Within DFT (PBEsol), the band of the Si-H stretch of SiH bonded to three Si (one mode per cell) at the reacting site after the step Si2H6(g) → Si2H5* + H* (at the two atoms of one dimer (bare Si and bare Si)) on clean Si(001)-2×1 (2.4 nm² cell) (remark: the product may have lower forms) is found to have a harmonic normal-mode frequency of 2086 1/cm.